First-principles data

We ran PBEsol on HSE06 geometries on P incorporated on the Al sublattice in alpha-aluminium oxide in R-3c (charge +1, spin 1/2, about C3 symmetry, nucleus: Al with 6 O at 1.82 to 2.11 Å, 3.42 Å from the atom with the most spin, mean of 3 alike) (remark: this charge is never the stable one; the isotropic part lacks core polarization) and found that its ²⁷Al Fermi contact coupling A_iso is 8.10 MHz and its axial part b of the aluminum-27 hyperfine interaction (A∥ = A_iso + 2b) is 0.84 MHz.